Simulation summary

formula	symmetry	theory	remark	directional harmonic mean hole mass ⟨1/mh*⟩⁻¹ [m_e]
Ir1 Na1 Te2	P63/mmc, no. 194	SCAN	doubtful	0.546